HSE06 on r2SCAN+rVV10 geometries gives an unsupported 4-cation-layer (100) slab cleaved from ferroelectric o-ZrO2 (Pca21) (polar axis c, with 2 H2O taken up on each face per 26 Å² cell) (remark: not checked against measurements; the bare film is only metastable; sensitive to the arrangement of H) a shift in bulk-based ionization potential from the bare-slab value (averaged over both surfaces) of -1.63 eV.